Simulation summary

Sc2S (Pnma, no. 62) by r²SCAN -> bulk modulus B0 87 GPa